Relaxed structures from a DFT study of Si on Al's site at the perfect basal screw dislocation in AlN (P63mc)

They can include metastable forms and reference structures, such as a clean host or a free molecule. Learned potentials proposed many of the starting structures, and made any amorphous part.

The defect in the dipole's cell (Al287N288Si, charge -1), relaxed in r2SCAN:
576
Lattice="16.2484 -14.9327 1.5532 16.1962 14.9327 -1.5536 0 0 12.4276" pbc="T T T"
N 22.734 7.203 -0.721
Al 10.127 7.761 -0.59
Al 20.937 7.768 -0.506
N 20.938 9.667 -0.478
N 20.977 4.702 -0.387
Al 11.941 5.282 -0.379
N 11.925 7.177 -0.433
N 17.324 7.181 -0.374
Al 15.53 7.767 -0.36
N 15.528 9.663 -0.365
Al 11.924 10.246 -0.448
Al 17.324 10.25 -0.365
N 15.537 4.692 -0.272
Al 17.333 5.283 -0.287
N 17.318 12.147 -0.299
Al 15.523 12.737 -0.273
N 11.924 2.191 -0.151
N 17.306 2.2 -0.082
Al 15.527 2.793 -0.111
Al 20.898 2.782 -0.046
Si 23.883 2.935 -0.003
N 15.554 -0.295 0.141
Al 17.346 0.301 0.139
Al 11.957 0.29 0.167
N 3.772 2.192 0.176
Al 29.045 2.791 0.15
N 17.351 -2.79 0.316
Al 15.563 -2.191 0.281
N 20.918 -0.347 0.284
N 22.505 2.063 0.31
N 25.477 2.165 0.263
N 11.968 -2.786 0.355
Al 20.94 -2.217 0.444
N 10.197 -0.307 0.35
Al 10.177 -2.194 0.491
Al 7.442 2.783 0.518
Al 25.503 5.307 0.513
N 10.176 -5.242 0.599
Al 22.697 0.288 0.554
N 7.44 4.677 0.587
Al 22.756 -4.679 0.658
N 22.74 -2.788 0.661
N 23.748 4.615 0.747
Al 23.652 7.757 0.816
N 26.378 -5.276 0.941
Al 6.539 -4.681 0.898
N 6.522 -2.779 0.941
N 9.214 7.164 0.949
Al 9.225 5.267 0.96
Al 26.375 -2.192 1.071
N 20.024 7.175 1.063
Al 12.832 7.765 1.127
N 12.833 9.657 1.111
Al 20.029 10.238 1.098
N 28.171 -2.795 1.196
Al 4.73 -2.209 1.157
N 26.387 -0.308 1.211
N 9.175 2.184 1.244
N 12.844 4.687 1.202
Al 20.037 5.276 1.169
N 14.627 7.178 1.194
Al 18.231 7.761 1.17
N 18.23 9.66 1.178
Al 14.625 10.249 1.189
Al 6.479 0.316 1.291
N 18.23 4.699 1.274
Al 14.637 5.282 1.265
N 14.624 12.145 1.265
Al 18.224 12.73 1.261
N 4.718 -0.311 1.361
N 31.771 -0.298 1.42
Al 1.113 0.294 1.447
Al 28.148 0.297 1.388
Al 12.835 2.792 1.389
N 14.617 2.197 1.459
N 19.904 2.173 1.487
Al 18.178 2.794 1.469
N 14.645 -12.737 1.65
Al 18.241 -12.142 1.687
N 12.87 -0.299 1.736
N 18.216 -0.315 1.725
Al 14.651 0.296 1.675
N 28.123 2.2 1.687
N 18.258 -10.244 1.833
Al 14.667 -9.655 1.831
N 14.66 -2.787 1.847
Al 20.007 0.287 1.776
Al 4.682 2.799 1.772
N 12.875 -10.243 1.876
Al 20.049 -9.649 1.929
N 14.665 -7.758 1.905
Al 18.254 -7.172 1.936
N 18.25 -5.284 1.936
Al 14.665 -4.681 1.917
Al 12.87 -2.193 1.884
Al 18.247 -2.204 1.872
Al 9.221 0.27 1.896
N 6.434 2.168 1.934
Al 26.313 2.796 1.868
N 20.049 -7.758 2.028
Al 12.873 -7.164 1.965
N 12.872 -5.271 1.985
Al 20.048 -4.704 2.021
N 20.026 -2.827 1.983
N 26.375 4.693 2.044
N 9.262 -7.738 2.115
N 9.238 -2.774 2.089
N 23.698 -0.355 2.128
Al 6.506 5.262 2.131
N 23.671 -5.281 2.236
Al 9.252 -4.674 2.168
Al 23.666 -2.22 2.247
Al 23.667 -7.179 2.253
N 7.46 -5.27 2.428
Al 22.758 5.133 2.417
N 22.75 7.092 2.369
Al 25.467 -4.694 2.486
Al 7.454 -2.194 2.483
Al 10.13 7.754 2.52
N 25.46 -2.807 2.581
N 10.155 4.678 2.561
Al 20.956 7.725 2.594
N 20.948 9.637 2.627
N 3.82 -2.795 2.712
N 7.499 -0.3 2.699
N 20.941 4.663 2.713
Al 11.942 5.28 2.729
N 11.927 7.173 2.674
N 17.322 7.18 2.733
Al 15.529 7.766 2.746
N 15.529 9.661 2.741
Al 11.927 10.242 2.659
Al 17.326 10.246 2.74
Al 29.076 -2.196 2.774
Al 25.396 0.288 2.781
Al 10.15 2.793 2.786
N 15.531 4.692 2.836
Al 17.328 5.284 2.82
N 17.32 12.143 2.806
Al 15.526 12.735 2.832
N 29.083 -0.3 2.917
N 2.024 -0.303 2.973
Al 3.805 0.301 2.963
Al 30.863 0.293 2.991
N 11.923 2.191 2.958
N 17.274 2.195 3.042
Al 20.867 2.74 2.991
Al 15.508 2.793 3.004
N 17.341 -12.74 3.214
Al 15.551 -12.146 3.218
Al 17.327 0.295 3.249
N 22.456 1.996 3.158
Al 29.053 2.789 3.245
N 15.54 -0.3 3.252
Al 11.957 0.29 3.274
N 3.774 2.191 3.282
N 15.566 -10.248 3.369
Al 17.357 -9.654 3.394
N 17.344 -2.795 3.43
Al 15.557 -2.194 3.39
N 20.873 -0.388 3.377
N 25.408 2.179 3.416
N 20.958 -10.237 3.482
Al 11.971 -9.654 3.459
N 11.963 -7.753 3.52
N 17.355 -7.762 3.48
Al 15.563 -7.168 3.462
N 15.561 -5.275 3.472
Al 11.966 -4.685 3.544
Al 17.356 -4.686 3.482
N 11.964 -2.793 3.462
Al 20.927 -2.244 3.547
N 10.197 -0.308 3.457
Al 22.644 0.255 3.545
Al 20.959 -7.177 3.603
N 20.959 -5.285 3.597
Al 10.176 -2.193 3.599
Al 7.442 2.783 3.626
Al 10.167 -7.164 3.667
N 10.169 -5.266 3.702
N 7.44 4.677 3.695
Al 25.453 5.267 3.65
N 22.753 -7.774 3.781
Al 22.754 -4.693 3.773
N 22.732 -2.807 3.779
Al 23.646 7.729 3.907
Al 6.538 -4.682 4.005
N 6.522 -2.782 4.047
N 23.682 4.661 4.001
N 26.383 -5.287 4.053
Al 9.225 5.265 4.069
N 9.215 7.162 4.059
Al 26.384 -2.199 4.169
Al 23.663 2.75 4.151
N 20.026 7.167 4.168
Al 12.832 7.764 4.235
N 12.834 9.656 4.22
Al 20.03 10.234 4.197
N 28.178 -2.8 4.302
Al 4.731 -2.208 4.263
N 26.408 -0.316 4.307
N 12.843 4.687 4.311
Al 20.031 5.265 4.267
N 14.627 7.178 4.302
Al 18.233 7.758 4.274
N 18.231 9.657 4.284
Al 14.627 10.248 4.296
Al 6.479 0.318 4.397
N 9.176 2.185 4.351
N 18.224 4.696 4.381
Al 14.635 5.282 4.374
N 14.628 12.143 4.371
Al 18.224 12.729 4.367
N 4.719 -0.311 4.467
N 31.778 -0.3 4.524
Al 28.166 0.288 4.486
Al 12.831 2.793 4.5
Al 1.119 0.293 4.552
N 14.611 2.197 4.577
N 19.913 2.181 4.595
Al 18.178 2.793 4.572
N 14.65 -12.739 4.752
Al 18.243 -12.142 4.791
N 12.866 -0.3 4.845
N 18.215 -0.31 4.834
Al 14.646 0.296 4.787
N 28.163 2.192 4.79
N 18.26 -10.244 4.939
Al 14.668 -9.653 4.936
Al 20.003 0.297 4.865
Al 4.682 2.8 4.88
Al 26.384 2.801 4.935
N 12.878 -10.244 4.983
Al 20.05 -9.648 5.037
N 14.663 -7.757 5.012
Al 18.256 -7.169 5.043
N 18.253 -5.279 5.045
Al 14.664 -4.681 5.023
N 14.658 -2.787 4.958
Al 12.868 -2.195 4.99
Al 18.246 -2.2 4.98
Al 9.222 0.272 5.003
N 6.434 2.168 5.041
N 20.05 -7.757 5.139
Al 12.87 -7.164 5.067
N 12.871 -5.271 5.089
Al 20.05 -4.694 5.137
N 20.029 -2.811 5.109
N 9.254 -7.759 5.229
N 9.237 -2.779 5.193
N 23.715 -0.327 5.193
N 26.396 4.697 5.155
Al 6.506 5.264 5.239
N 23.675 -5.282 5.348
Al 9.248 -4.682 5.269
Al 23.672 -2.203 5.342
Al 23.669 -7.178 5.363
N 7.457 -5.287 5.523
N 22.733 7.168 5.492
Al 25.469 -4.69 5.592
Al 7.455 -2.191 5.588
Al 22.734 5.258 5.556
Al 10.129 7.758 5.629
N 25.463 -2.799 5.683
N 10.155 4.679 5.67
Al 20.937 7.753 5.703
N 20.94 9.657 5.735
N 3.82 -2.797 5.813
N 7.501 -0.299 5.804
N 20.939 4.699 5.829
Al 11.942 5.281 5.838
N 11.927 7.175 5.783
N 17.321 7.181 5.839
N 15.529 9.662 5.849
Al 11.928 10.244 5.766
Al 17.324 10.248 5.845
Al 29.082 -2.199 5.879
Al 25.437 0.283 5.857
Al 10.15 2.794 5.896
N 15.532 4.692 5.944
Al 17.327 5.285 5.927
Al 15.528 7.767 5.853
N 17.319 12.145 5.913
Al 15.525 12.736 5.94
N 29.097 -0.304 6.019
N 22.641 2.152 5.987
Al 20.907 2.784 6.048
N 2.024 -0.303 6.08
Al 3.805 0.303 6.069
Al 30.875 0.293 6.095
N 11.923 2.192 6.069
Al 15.516 2.793 6.114
N 17.29 2.199 6.156
N 17.347 -12.741 6.319
Al 15.561 -12.144 6.319
Al 29.089 2.799 6.34
N 15.546 -0.296 6.361
Al 11.957 0.291 6.382
Al 17.334 0.301 6.358
N 3.774 2.192 6.389
N 15.573 -10.246 6.472
Al 17.361 -9.65 6.499
N 17.347 -2.786 6.542
Al 15.558 -2.191 6.497
N 20.933 -0.31 6.473
N 25.429 2.208 6.469
N 20.959 -10.237 6.589
Al 11.979 -9.641 6.561
N 17.358 -7.757 6.587
N 11.966 -7.743 6.626
Al 15.566 -7.163 6.566
N 15.564 -5.27 6.578
Al 11.967 -4.681 6.648
Al 17.358 -4.678 6.59
N 11.965 -2.79 6.569
N 10.197 -0.306 6.562
Al 22.7 0.336 6.588
Al 20.962 -7.169 6.712
N 20.966 -5.276 6.706
Al 10.177 -2.191 6.702
Al 20.952 -2.197 6.651
Al 7.442 2.784 6.734
Al 25.465 5.307 6.742
Al 10.167 -7.156 6.764
N 10.17 -5.258 6.803
N 7.44 4.677 6.802
N 22.754 -7.772 6.89
Al 22.76 -4.675 6.879
N 22.745 -2.78 6.883
Al 23.652 7.796 7.008
Al 6.536 -4.678 7.102
N 6.521 -2.777 7.147
N 23.687 4.722 7.095
N 26.383 -5.28 7.161
Al 23.707 2.823 7.248
Al 9.224 5.268 7.176
N 9.214 7.166 7.166
Al 26.39 -2.192 7.269
N 20.014 7.188 7.277
Al 12.833 7.767 7.343
N 12.833 9.659 7.328
Al 20.021 10.251 7.303
N 28.181 -2.797 7.407
Al 4.73 -2.207 7.365
N 26.424 -0.305 7.395
N 12.846 4.688 7.419
Al 20.018 5.289 7.378
N 14.628 7.179 7.41
Al 18.223 7.768 7.381
N 18.225 9.665 7.391
Al 14.626 10.25 7.404
Al 6.479 0.318 7.505
N 9.174 2.184 7.459
N 18.228 4.697 7.488
Al 14.639 5.282 7.483
N 14.624 12.146 7.479
Al 18.221 12.734 7.474
N 4.718 -0.309 7.573
N 31.776 -0.299 7.635
Al 28.186 0.294 7.582
Al 12.836 2.793 7.609
Al 1.118 0.295 7.66
N 14.62 2.199 7.686
N 19.999 2.211 7.676
Al 18.222 2.795 7.669
N 14.673 -12.74 7.855
Al 18.243 -12.141 7.898
N 18.249 -0.292 7.936
Al 14.651 0.3 7.895
N 28.202 2.198 7.873
N 18.261 -10.243 8.045
Al 14.68 -9.647 8.04
N 12.87 -0.297 7.952
Al 20.039 0.321 7.979
Al 4.681 2.8 7.987
Al 26.448 2.835 7.973
N 12.894 -10.235 8.081
Al 20.051 -9.645 8.143
N 14.669 -7.751 8.117
Al 18.26 -7.161 8.15
Al 14.667 -4.675 8.13
N 14.661 -2.782 8.065
Al 12.87 -2.191 8.097
Al 18.258 -2.187 8.085
Al 9.221 0.269 8.111
N 6.433 2.168 8.148
N 20.051 -7.755 8.245
Al 12.878 -7.153 8.169
N 12.874 -5.262 8.194
N 18.262 -5.268 8.151
Al 20.059 -4.673 8.242
N 20.048 -2.779 8.208
N 26.419 4.73 8.233
N 9.254 -7.725 8.332
N 9.242 -2.763 8.296
N 23.724 -0.267 8.289
Al 6.505 5.265 8.344
Al 9.256 -4.66 8.37
Al 23.675 -2.161 8.444
Al 23.669 -7.171 8.47
N 23.676 -5.272 8.453
N 7.465 -5.241 8.627
Al 22.715 5.378 8.598
N 22.713 7.262 8.569
Al 25.467 -4.675 8.696
Al 7.453 -2.194 8.694
Al 10.127 7.765 8.734
N 25.461 -2.779 8.783
N 10.155 4.679 8.775
Al 20.919 7.79 8.807
N 20.928 9.684 8.843
N 3.817 -2.785 8.919
N 7.499 -0.299 8.911
Al 25.466 0.318 8.933
N 20.948 4.74 8.931
Al 11.941 5.283 8.944
N 11.924 7.178 8.889
N 17.324 7.182 8.949
Al 11.924 10.25 8.873
Al 29.077 -2.194 8.988
N 22.692 2.231 9.008
Al 10.15 2.793 9.001
Al 17.336 5.284 9.038
Al 15.53 7.768 8.962
N 15.528 9.664 8.957
Al 17.323 10.252 8.954
N 17.317 12.149 9.021
Al 15.522 12.738 9.049
N 29.087 -0.297 9.132
N 15.541 4.692 9.052
N 2.021 -0.3 9.189
Al 3.804 0.302 9.177
Al 30.868 0.295 9.205
N 11.923 2.192 9.173
Al 15.538 2.793 9.218
Al 20.94 2.833 9.168
N 17.326 2.204 9.254
N 17.348 -12.74 9.427
Al 15.562 -12.143 9.431
N 15.56 -0.29 9.465
Al 11.957 0.291 9.489
Al 17.353 0.306 9.464
N 3.772 2.192 9.497
N 25.516 2.227 9.462
Al 29.076 2.799 9.457
N 15.574 -10.244 9.58
Al 17.362 -9.649 9.606
N 17.354 -2.78 9.643
Al 15.564 -2.187 9.603
N 20.971 -0.275 9.583
N 20.958 -10.237 9.696
Al 12.001 -9.624 9.657
N 17.359 -7.755 9.691
N 11.977 -7.729 9.728
Al 15.568 -7.16 9.674
N 15.566 -5.266 9.684
Al 17.361 -4.673 9.696
N 11.969 -2.783 9.676
N 10.197 -0.305 9.672
Al 22.741 0.401 9.724
Al 20.963 -7.166 9.816
N 20.971 -5.271 9.807
Al 11.974 -4.671 9.755
Al 10.178 -2.19 9.812
Al 20.967 -2.174 9.76
Al 7.441 2.783 9.84
Al 25.514 5.387 9.816
Al 10.185 -7.122 9.858
N 10.177 -5.234 9.904
N 7.439 4.677 9.907
N 22.754 -7.771 9.994
Al 22.762 -4.663 9.982
N 22.754 -2.764 9.982
Al 23.894 3.071 10.075
N 23.716 4.946 10.057
Al 23.657 7.768 10.12
Al 6.535 -4.678 10.217
N 26.378 -5.271 10.266
N 6.521 -2.774 10.258
Al 9.224 5.268 10.281
N 9.213 7.165 10.27
Al 26.378 -2.179 10.376
N 20.023 7.194 10.389
Al 12.832 7.768 10.448
N 12.832 9.661 10.433
Al 20.021 10.254 10.418
N 28.17 -2.788 10.515
Al 4.729 -2.207 10.475
N 26.395 -0.286 10.508
N 12.846 4.688 10.524
Al 20.037 5.294 10.497
N 14.627 7.179 10.516
Al 18.228 7.77 10.492
N 18.226 9.667 10.499
Al 14.625 10.252 10.511
Al 6.479 0.316 10.612
N 9.174 2.184 10.566
N 18.244 4.698 10.6
Al 14.639 5.282 10.587
N 14.62 12.148 10.586
Al 18.22 12.735 10.582
N 4.717 -0.309 10.681
N 31.77 -0.296 10.744
Al 28.167 0.299 10.698
Al 12.838 2.793 10.711
Al 1.113 0.296 10.769
N 14.622 2.199 10.782
N 20.041 2.212 10.794
Al 18.247 2.793 10.783
N 14.664 -12.737 10.967
Al 18.241 -12.141 11.007
N 18.261 -0.29 11.042
Al 14.654 0.3 10.997
N 28.163 2.201 10.991
Al 14.678 -9.648 11.149
N 12.873 -0.296 11.058
Al 20.061 0.312 11.104
Al 4.681 2.799 11.094
Al 26.384 2.81 11.095
N 12.89 -10.235 11.189
N 18.26 -10.243 11.153
Al 20.05 -9.647 11.249
N 14.669 -7.752 11.224
Al 14.668 -4.676 11.237
N 14.663 -2.783 11.169
Al 12.873 -2.19 11.204
Al 18.262 -2.188 11.19
Al 9.221 0.27 11.218
N 20.051 -7.756 11.348
Al 12.877 -7.153 11.282
Al 18.258 -7.165 11.256
N 12.873 -5.262 11.304
N 18.26 -5.273 11.256
Al 20.057 -4.682 11.34
N 20.047 -2.793 11.297
N 6.433 2.168 11.255
N 26.397 4.711 11.331
N 9.29 -7.669 11.43
N 9.24 -2.771 11.406
N 23.682 -0.243 11.441
Al 9.255 -4.672 11.483
Al 6.505 5.263 11.45
Al 23.668 -7.172 11.574
N 23.674 -5.274 11.555
Al 23.656 -2.15 11.558
N 7.461 -5.255 11.743
Al 22.761 5.311 11.696
Al 25.461 -4.669 11.803
Al 7.454 -2.195 11.803
N 25.45 -2.768 11.893
N 10.155 4.679 11.881
N 3.816 -2.783 12.031
N 7.499 -0.3 12.02
Al 29.071 -2.192 12.097
Al 25.432 0.263 12.081
Al 10.151 2.793 12.106
N 29.074 -0.295 12.243
N 2.02 -0.299 12.296
Al 3.804 0.301 12.284
Al 30.858 0.295 12.315
N 17.341 -12.739 12.537
Al 15.552 -12.144 12.543
N 15.568 -10.246 12.691
Al 17.358 -9.653 12.714
N 20.957 -10.237 12.802
Al 11.99 -9.641 12.768
N 17.357 -7.76 12.797
N 11.973 -7.742 12.84
Al 15.565 -7.165 12.782
N 15.563 -5.272 12.791
Al 17.359 -4.681 12.8
Al 20.96 -7.174 12.921
N 20.964 -5.282 12.911
Al 11.972 -4.675 12.866
Al 10.184 -7.13 12.985
N 22.753 -7.773 13.099
